compound, space group, case, functional, remark, result
(1 1 0)-oriented M-YTaO4 surface, -, 9.5 Å slab, OFR2, -, conduction band minimum below the vacuum level 1.2 eV
KTlSe2, I4/mcm, -, SevenNet-0 (machine-learned potential), -, formation energy -0.7 eV atom⁻¹
Sn2GeSeTe2, P3m1, "neutral Sn-on-Te antisite (site 3 of 4), 48-atom cell, from the pure elements", r2SCAN, doubtful, energy of formation 1.5 eV
IrRh5S8, No. 119, "neutral C interstitial, relative to the pure elements, supercell of 28 atoms", PET-OMat-S (machine-learned potential), -, energy of formation 2.5 eV
RuIrO4, No. 65, "N atom occupying an O lattice site (next to 2 Ir and 1 Ru), on 1 of 16 sublattice sites", PBEsol, -, substitution energy 2.0 eV
(1 0 1)-oriented ordered Ta1.5Nb0.5Mn surface, No. 123, 11.7 Å slab, HSE06, -, vacuum work function 4.0 eV
ZrTiCoGe, No. 26, -, r2SCAN, -, avg. distance from Ti to its 7 NNs 2.727 Å
Ag5In2Sn, No. 47, "neutral Ag vacancy (site 3 of 4), relative to the pure elements, supercell of 32 atoms", LDA, doubtful: it includes the strain energy of another functional's geometry, energy of formation 0.6 eV
CuGaAl, No. 129, -, PET-OMat-S (machine-learned potential), -, average volume per atom 16 Å³/atom
Y3MgZnGa, Cm, -, HSE06, -, computed VBM–CBM gap 0.0 eV
(0 0 1)-oriented BiCoO3 surface, No. 62, 10.6 Å slab, r2SCAN+rVV10, doubtful: the cell isn't fully relaxed, conduction band minimum below the vacuum level 4.1 eV
ordered Mg0.2Cd0.8S, No. 82, -, PET-OMat-S (machine-learned potential), -, C44 26.30 GPa; Poisson's ratio from the Hill-averaged bulk and shear moduli 0.347
Sc2HfB6, No. 191, -, r2SCAN, -, a 5.438 Å; cell length c 3.505 Å; crystallographic density Dx 6.165 g/cm3; mean nearest-neighbor separation 2.046 Å; shortest interatomic distance 1.809 Å
(1 0 0)-oriented CeOsSi3 surface, No. 107, 6.2 Å slab, r2SCAN+rVV10, doubtful: it includes the strain energy of another functional's geometry, specific surface energy 1.8 J/m²
MgZn4S4Se, Imm2, "Al substituting for Mg, 1 in 5", HSE06, -, computed largest energy gap near the Fermi level 2.887 eV; computed ε(lowest unoccupied) − ε(highest occupied) 0.000 eV
Heusler ZrAu2In, Fm-3m, "neutral In vacancy, 32-atom cell", r2SCAN+SOC, -, average DOS within approximately ±0.4 eV of the Fermi level 0.338 states/eV per atom
Ba3SiS5, No. 215, -, DD-r2SCANH, -, lowest photon energy hν with α ≥ 10 μm⁻¹ 4.977 eV; reflectance at 589 nm 11.58 %; refractive index at a wavelength of 589 nm 2.032; extinction coefficient κ (λ = 589 nm) 0.000; refractive index at a wavelength of 193 nm 2.466; extinction coefficient κ (λ = 193 nm) 0.564
Bi3Sb2Se, No. 12, -, HSE06, -, average DOS within approximately ±0.4 eV of the Fermi level 0.425 states/eV per atom
(11-20)-oriented SnHgS2 surface, No. 166, 5.4 Å slab, r2SCAN, -, ionisation energy 5.6 eV
MgSc2Au, No. 123, -, PBEsol, -, C33 122.8 GPa; C44 69.76 GPa; Poisson's ratio from the Hill-averaged bulk and shear moduli 0.255
Zn2As2O7, No. 2, -, PBEsol, -, directionally averaged hole effective mass (harmonic mean) 2.614 m_e
Ba2MgAu3Zn4, P-4m2, "neutral Ba interstitial, 30-atom cell", PBEsol, -, average DOS within approximately ±0.4 eV of the Fermi level 0.523 states/eV per atom
HfPdSi, No. 62, "neutral Si antisite on the Pd site, relative to the pure elements, supercell of 24 atoms", PBEsol, -, energy of formation 1.8 eV
Ba4RhO6, No. 139, "Sr atom occupying a Ba lattice site (6-fold site), on 1 of 12 sublattice sites", N12, doubtful: it includes the strain energy of another functional's geometry, substitution energy -0.1 eV